DFT results

* CO2 adsorbed on Ru(10-15) with a precoverage of 8.9 CO nm⁻², supercell area of 1.35 nm²: optB88-vdW//rev-vdW-DF2 (remark: the same calculation in rev-vdW-DF2 missed its lab check on clean surfaces; the layer rearranges into a higher form than its reference, and a lower one may exist; the search may have missed a lower arrangement of the layer) adsorption energy E_ads (negative = bound) -0.35 eV, ΔΔE_ads vs. clean surface (positive = weaker binding) 0.78 eV
* Rh(CH2CHCH2)3(ads) on Rh(100): RPBE//rev-vdW-DF2 (remark: the same calculation in rev-vdW-DF2 missed its lab check; a bond is so stretched that an adsorbate may be little more than its pieces) adsorption energy E_ads (negative = bound) -1.49 eV, E_form (ref. Rh(s), CH4(g), H2(g)) 10.01 eV
* O3 on hydroxylated MgO(111) bearing 13.1 bridging OH groups per nm², 1.09 intact molecules per nm²: r2SCAN+rVV10 (remark: not checked against measurements; the gap nearly closes, so it's sensitive to the cell and method) adsorption energy (negative if bound) -0.71 eV
* CH3 adsorbed on Mo(321) with a precoverage of 3.0 (CH3)3CN nm⁻², supercell area of 1.67 nm²: optB88-vdW//rev-vdW-DF2 (remark: the same calculation in rev-vdW-DF2 missed its lab check on clean surfaces; the layer has a lower arrangement that the search missed; the search may have missed a lower arrangement of the layer) adsorption energy E_ads (negative = bound) -2.65 eV
* Si2H6 adsorbed on a free monolayer of WSe2, coverage 0.66 per nm², intact: HSE06-D3//r2SCAN+rVV10 (remark: not checked against measurements) adsorption energy (negative if bound) -0.55 eV
* AlCl3 on Cp-covered Al3Sc(111) (mixed Al/Sc termination, initially 3.0 Cp ligands per nm²), supercell area of 2.03 nm²: RPBE//rev-vdW-DF2 (remark: the same calculation in rev-vdW-DF2 missed its lab check on clean surfaces; the surface itself rearranges; may include a further rebuilding of the surface) adsorption energy E_ads (negative = bound) -0.13 eV
* CF4 adsorbed on bare Al(111), coverage 0.91 per nm², intact: vdW-DF2 (remark: the same calculation in r2SCAN+rVV10 missed its lab check) adsorption energy (negative if bound) -0.16 eV
* OH on InP(100) (2×2) with P dimers each bearing a single H, 0.72 intact molecules per nm²: ωB97M-V//r2SCAN+rVV10 (remark: not checked against measurements; a bond of the surface opens) adsorption energy (negative if bound) -2.32 eV
* TiBr4 on NH-terminated TiN(111), with 1 ML NH in the next-layer N sites, 1.08 intact molecules per nm²: rev-vdW-DF2 (remark: not checked against measurements; an idealized termination) adsorption energy (negative if bound) -0.96 eV
* Si3H8 adsorbed on Ni-terminated δ-Ni2Si(100) (axes b < a < c) precovered with 5.7 CO per nm², 1.05 nm² cell: RPBE//rev-vdW-DF2 (remark: the same calculation in rev-vdW-DF2 missed its lab check on clean surfaces; the layer rearranges into a higher form than its reference, and a lower one may exist; it may split as it lands) adsorption energy E_ads (negative = bound) -0.21 eV
* SiMe4 adsorbed on fluorinated bixbyite Y2O3(111), with 3.1 bridging F per nm², coverage 0.52 per nm², intact: r2SCAN+rVV10 (remark: not checked against measurements) adsorption energy (negative if bound) -0.69 eV
* clean In0.5Ga0.5As(110) with adsorbed Cl2, 0.69 intact molecules per nm²: r2SCAN+rVV10 (remark: this method missed its lab check; the alloy is an ordered stand-in; at best metastable, as a reacted form is lower in r2SCAN+rVV10) adsorption energy (negative if bound) -0.71 eV
* Al(CH3)3 on Al-terminated Al3Ti(110) with 6.4 I atoms per nm² preadsorbed, supercell area of 1.4 nm²: r2SCAN+rVV10//rev-vdW-DF2 (remark: the same calculation in rev-vdW-DF2 missed its lab check on clean surfaces; the layer has a lower arrangement that the search missed) adsorption energy E_ads (negative = bound) -0.57 eV
* Ti(NMe2)4 adsorbed on Si(111), with one Cl on each top Si atom, 0.87 intact molecules per nm²: HSE06-D3//r2SCAN+rVV10 (remark: not checked against measurements; the gap nearly closes, so it's sensitive to the cell and method) adsorption energy (negative if bound) -0.61 eV
* SiI3OC(CH3)(CHC(CH3)(O)) adsorbed on Ni/Si-terminated NiSi(010) (axes b < a < c): rev-vdW-DF2 (remark: this method missed its lab check; a lower, chelated state may have been missed) adsorption energy E_ads (negative = bound) -2.84 eV, ΔEf (references: CH4(g), H2O(g), SiH4(g), HI(g), H2(g)) 0.06 eV
* clean ZrN(100) with adsorbed O3, 0.73 intact molecules per nm²: rev-vdW-DF2 (remark: the same calculation in r2SCAN+rVV10 missed its lab check; the program warned about an electronic state; at best metastable, as a reacted form is lower in r2SCAN+rVV10) adsorption energy (negative if bound) -5.27 eV
* SiH4 adsorbed on Si-terminated Mo3Si(110) precovered with 17.7 F per nm², 1.35 nm² cell: optB88-vdW//rev-vdW-DF2 (remark: the same calculation in rev-vdW-DF2 missed its lab check on clean surfaces; the surface itself rearranges; it may split as it lands) adsorption energy E_ads (negative = bound) -0.27 eV
* dicobalt hexacarbonyl tert-butylacetylene adsorbed on hydroxylated monoclinic HfO2(-111), with 2.3 terminal OH, 2.3 bridging OH and 2.3 H2O per nm², 0.76 intact molecules per nm²: RPBE-D3//r2SCAN+rVV10 (remark: not checked against measurements) adsorption energy (negative if bound) -0.80 eV
* SiHMe3 adsorbed on bare rutile TiO2(110), 0.87 intact molecules per nm²: RPBE-D3//r2SCAN+rVV10 (remark: not checked against measurements; depends on the slab's thickness; at best metastable, as a reacted form is lower in r2SCAN+rVV10) adsorption energy (negative if bound) -0.92 eV
* GaMe3 adsorbed on Ge(111), with one Cl on each top Ge atom, 0.80 intact molecules per nm²: r2SCAN+rVV10 in VASP (remark: not checked against measurements) adsorption energy (negative if bound) -0.38 eV
* Al(N(CH3)2)3 adsorbed on Al/Ni-terminated NiAl(110) precovered with 8.5 CO per nm², supercell area of 1.64 nm²: rev-vdW-DF2 (remark: this method missed its lab check on clean surfaces) adsorption energy E_ads (negative = bound) -0.66 eV
* atomic N adsorbed on β-Si3N4(0001) with 6.0 Si-H and 6.0 NH per nm², coverage 0.67 per nm²: HSE06-D3//r2SCAN+rVV10 (remark: not checked against measurements; at best metastable, as a reacted form is lower in r2SCAN+rVV10; a bond of the surface opens) adsorption energy (negative if bound) -1.89 eV, adsorption energy referenced to half a gas-phase N2 molecule 3.02 eV
* clean Cu2O(111) with adsorbed H2O2, 0.81 intact molecules per nm²: HSE06-D3//r2SCAN+rVV10 (remark: at best metastable, as a reacted form is lower in r2SCAN+rVV10) adsorption energy (negative if bound) -1.18 eV
* H2 adsorbed on Si-terminated MnP-structured RhSi(011) (b < a < c) precovered with 18.9 F nm⁻², supercell area of 1.58 nm²: optB88-vdW//rev-vdW-DF2 (remark: the same calculation in rev-vdW-DF2 missed its lab check on clean surfaces; the surface itself rearranges; the layer rearranges into a lower form than its reference; an adsorbed state may be short-lived; the layer has a lower arrangement that the search missed; may include a further rebuilding of the surface) adsorption energy E_ads (negative = bound) -0.09 eV, ΔΔE_ads vs. clean surface (positive = weaker binding) -0.02 eV
* WBr5 adsorbed on Si-terminated tetragonal WSi2(112) precovered with 5.6 I per nm², 1.24 nm² cell: optB88-vdW//rev-vdW-DF2 (remark: the same calculation in rev-vdW-DF2 missed its lab check on clean surfaces; the surface itself rearranges; the layer has a lower arrangement that the search missed; may include a further rebuilding of the surface) adsorption energy E_ads (negative = bound) -0.79 eV
* CHF3/hydroxylated bixbyite In2O3(111), bridging OH density 3.4 nm⁻², 0.56 intact molecules per nm²: r2SCAN+rVV10 (remark: not checked against measurements) adsorption energy (negative if bound) -0.51 eV
* SiH3N(CH3)2 on Si-terminated CoSi2(111) with 9.0 Cl atoms per nm² preadsorbed, supercell area of 1.12 nm²: optB88-vdW//rev-vdW-DF2 (remark: the same calculation in rev-vdW-DF2 missed its lab check on clean surfaces; the surface itself rearranges; may include a further rebuilding of the surface) adsorption energy E_ads (negative = bound) -0.55 eV
* Al(CH3)3/CoAl(110) adsorption system (Al/Co-terminated, 6.6 CH3/nm² preadsorbed), supercell area of 0.91 nm²: r2SCAN+rVV10//rev-vdW-DF2 (remark: the same calculation in rev-vdW-DF2 missed its lab check on clean surfaces; the slab's lower magnetic state isn't used) adsorption energy E_ads (negative = bound) -0.56 eV
* EtSH adsorbed on GaN(10-10), with one NH2 on each top Ga and one H on each top N, 1.01 intact molecules per nm²: r2SCAN+rVV10 (remark: not checked against measurements) adsorption energy (negative if bound) -0.52 eV
* Al(CH3)3 on Al-terminated RuAl(100) with 13.0 F atoms per nm² preadsorbed, supercell area of 1.07 nm²: r2SCAN+rVV10//rev-vdW-DF2 (remark: the same calculation in rev-vdW-DF2 missed its lab check on clean surfaces; the surface itself rearranges; the layer rearranges into a higher form than its reference, and a lower one may exist) adsorption energy E_ads (negative = bound) -1.34 eV
* Hf(NMe2)4 adsorbed on GaAs(100)-(2×2), ending in As dimers with one H each, coverage 0.78 per nm², intact: r2SCAN+rVV10 (remark: not checked against measurements) adsorption energy (negative if bound) -0.90 eV
* SiH4 adsorbed on Si-terminated tetragonal MoSi2(112) precovered with 6.5 I per nm², 1.24 nm² cell: RPBE//rev-vdW-DF2 (remark: the same calculation in rev-vdW-DF2 missed its lab check on clean surfaces; the surface itself rearranges; the layer has a lower arrangement that the search missed) adsorption energy E_ads (negative = bound) 0.34 eV, ΔΔE_ads vs. clean surface (positive = weaker binding) 0.24 eV